{"compound": "CdS3Zn2", "space_group": "Cmc2_1", "method": "DFT (r2SCAN)", "heat of formation [eV per atom]": -0.92}
{"compound": "Cd4As7P", "space_group": "P1", "method": "DFT-PBEsol", "heat of formation [eV per atom]": -0.02}
{"compound": "Ca2IrO4", "space_group": "Cmmm", "method": "DFT (r2SCAN)", "heat of formation [eV per atom]": -2.24}
{"compound": "YAgSe2", "space_group": "P212121", "method": "DFT (r2SCAN)", "heat of formation [eV per atom]": -1.43}
{"compound": "AsCdSbSn", "space_group": "I2_12_12_1", "method": "PET-OMAD-S+D3(BJ) (machine-learned potential)", "heat of formation [eV per atom]": 0.04}
{"compound": "Ag3Au2Mg2", "space_group": "C2/m", "method": "DFT (LDA)", "remark": "doubtful: it includes the strain energy of another functional's geometry", "heat of formation [eV per atom]": -0.31}
{"compound": "Co2MoRh", "space_group": "P3m1", "method": "SOGGA", "remark": "doubtful: it includes the strain energy of another functional's geometry", "heat of formation [eV per atom]": 0.12}
{"compound": "FeRuSnZr", "space_group": "P-43m", "method": "DFT (r2SCAN)", "heat of formation [eV per atom]": -0.32}
{"compound": "Mg3ZrTa2Zn3Sn3", "space_group": "P-1", "method": "DFT (r2SCAN)", "heat of formation [eV per atom]": -0.01}
{"compound": "MoTiZn2Zr2", "space_group": "Cmmm", "method": "SevenNet-0 (machine-learned potential)", "heat of formation [eV per atom]": -0.27}
{"compound": "Cl2Li", "space_group": "P-1", "method": "hybrid DFT (HSE06)", "remark": "doubtful: it includes the strain energy of another functional's geometry", "heat of formation [eV per atom]": -1.28}
{"compound": "AtIN2Zr2", "space_group": "C2/c", "method": "rev-vdW-DF2", "heat of formation [eV per atom]": -1.59}
{"compound": "Ag12GeO16S2Sn", "space_group": "I-4m2", "method": "DFT (r2SCAN)", "heat of formation [eV per atom]": -0.84}
{"compound": "CGe4Sn", "space_group": "Cm", "method": "optB86b-vdW", "remark": "doubtful: it includes the strain energy of another functional's geometry", "heat of formation [eV per atom]": 0.38}
{"compound": "S4SnZr", "space_group": "C2/c", "system": "isolated sheet, 1L", "method": "TM", "remark": "doubtful: it includes the strain energy of another functional's geometry", "heat of formation [eV per atom]": -1.02}
{"compound": "Y6SiS5", "space_group": "C2/m", "method": "DFT (r2SCAN)", "heat of formation [eV per atom]": -2.12}